DFT (PBEsol) run on BeZn3SSe3 [Cm] finished: enthalpy of formation = -0.72 eV per atom
r2SCAN meta-GGA run on Si2CGe [C2/m] (remark: doubtful: a label or description may not fit the structure that was computed) finished: enthalpy of formation = 1.08 eV per atom
r2SCAN+D3(BJ)-ATM run on In3Al2Ga2Sb2As5 [Cm] finished: enthalpy of formation = -0.34 eV per atom
MACE-MPA-0 (machine-learned potential) run on HfZr2TiN4 [Fmmm] finished: enthalpy of formation = -1.74 eV per atom